Calculated properties

Task: estimate the HSE06 result for ordered InCl<sub>0.6</sub>I<sub>0.4</sub> (space group C2/m).
Answer: lattice constant a 16.58 angstrom, unit-cell parameter b 4.755 angstrom, unit-cell edge length c 11.83 angstrom, mass density 4.105 g/cc, average nearest-neighbor distance 3.142 angstrom and conventional-cell β 125.8 deg